Calculated properties

W3SiGe5 (C2), +1.8% shear strain between [001] and [010] | HISS+SOC | strain energy E$_{s}$: 1.740 meV/atom | shear stress: 2.176 GPa
trigonal BaMg$_{2}$SbBi (P3m1) | DFT (PBEsol) | electron effective mass m*: 0.31 m0
W2Se3Te (P3m1), +3% biaxial strain in the (0001) plane, other dimensions held | r2SCAN+rVV10 | strain energy E$_{s}$: 25.74 meV/atom | average in-plane stress (tensile positive): 5.938 GPa
monoclinic Ca$_{3}$ZnO$_{4}$ (Pm) | hybrid DFT (HSE06) | calculated smallest direct gap: 3.747 eV